Relaxed structures from a DFT study of the gas-phase reaction Mo(MeCp)(CO)(NO) + C6H5OH → MoH(OC6H5)(MeCp)(CO)(NO); second reactant: a molecular model of a phenolic hydroxyl, surface modeled: an oxidised carbon mask, or a resist

They can include metastable forms and fragments. Learned potentials proposed many of the starting structures.

A free molecule (13 C, 13 H, 1 Mo, 1 N and 3 O atoms, singlet), relaxed in ωB97X-D3(BJ):
31
pbc="F F F"
Mo -0.227 0.31 1.467
C 2.264 -1.878 0.421
H 3.191 -2.394 0.72
H 1.563 -2.619 0.014
H 2.496 -1.16 -0.375
C 1.674 -1.18 1.605
C 2.021 0.125 2.062
H 2.769 0.777 1.612
C 1.247 0.409 3.229
H 1.294 1.32 3.825
C 0.403 -0.707 3.471
H -0.291 -0.815 4.303
C 0.657 -1.684 2.457
H 0.177 -2.657 2.366
C -2.195 -0.039 0.894
O -3.289 -0.228 0.661
H -1.472 0.373 2.607
N -0.31 2.073 1.39
O -0.242 3.234 1.511
O 0.087 -0.223 -0.462
C -0.454 0.191 -1.616
C -0.253 -0.607 -2.761
H 0.328 -1.527 -2.654
C -0.782 -0.23 -3.991
H -0.613 -0.866 -4.866
C -1.525 0.949 -4.118
H -1.942 1.242 -5.085
C -1.726 1.743 -2.99
H -2.3 2.671 -3.07
C -1.199 1.375 -1.748
H -1.353 2.019 -0.88

The reactants' complex (13 C, 13 H, 1 Mo, 1 N and 3 O atoms, singlet), relaxed in ωB97X-D3(BJ):
31
pbc="F F F"
Mo 0.765 0.552 -0.25
C 1.512 1.036 3.021
H 2.457 1.505 2.713
H 1.191 1.499 3.968
H 1.708 -0.029 3.212
C 0.451 1.21 1.972
C 0.292 2.346 1.12
H 0.923 3.234 1.122
C -0.886 2.148 0.326
H -1.279 2.841 -0.418
C -1.418 0.886 0.647
H -2.286 0.419 0.185
C -0.592 0.294 1.661
H -0.77 -0.667 2.141
C 1.209 1.584 -1.882
O 1.462 2.225 -2.801
N 2.474 0.213 0.027
O 3.596 0.065 0.354
O -0.858 -2.948 0.826
H 0.055 -3.014 1.13
C -0.894 -2.196 -0.315
C -2.086 -1.982 -0.944
H -3 -2.411 -0.526
C -2.113 -1.215 -2.155
H -3.072 -1.059 -2.657
C -0.969 -0.711 -2.702
H -0.996 -0.171 -3.653
C 0.309 -0.93 -2.062
H 1.206 -0.901 -2.682
C 0.344 -1.653 -0.832
H 1.263 -2.17 -0.542

A free molecule (13 C, 13 H, 1 Mo, 1 N and 3 O atoms, singlet), relaxed in ωB97X-D3(BJ):
31
pbc="F F F"
Mo -0.133 0.374 1.462
C 2.029 -2.138 0.408
H 2.919 -2.728 0.681
H 2.278 -1.485 -0.438
H 1.236 -2.825 0.084
C 1.585 -1.327 1.584
C 2.105 -0.054 1.963
H 2.9 0.486 1.451
C 1.43 0.367 3.15
H 1.614 1.289 3.701
C 0.472 -0.628 3.481
H -0.185 -0.619 4.348
C 0.56 -1.669 2.503
H -0.035 -2.582 2.48
C -2.151 0.224 0.981
O -3.267 0.145 0.798
H -1.314 0.609 2.648
N -0.028 2.133 1.329
O 0.171 3.282 1.409
O 0.039 -0.246 -0.458
C -0.494 0.198 -1.605
C -0.415 -0.641 -2.736
H 0.069 -1.615 -2.623
C -0.94 -0.236 -3.958
H -0.867 -0.905 -4.822
C -1.56 1.012 -4.092
H -1.973 1.327 -5.054
C -1.64 1.846 -2.978
H -2.116 2.828 -3.063
C -1.116 1.451 -1.744
H -1.173 2.126 -0.888
